Calculated properties

Hf4Zn5GaAl6 in Cm (close pair) was studied in r²SCAN, where its minimum distance between the two gallium atoms equals 2.899 Å.
Within r²SCAN, La3Zn8GaIn3 in P1 (close pair) is found to have a minimum distance between the two gallium atoms of 2.641 Å.
Within r²SCAN, La3Pd3Ag3Al5Ga in Cm (close pair) is found to have a minimum distance between the two gallium atoms of 4.054 Å.
Pt2Au4GaSn5 in P1 (close pair) was studied in r²SCAN, where its minimum distance between the two gallium atoms equals 3.763 Å.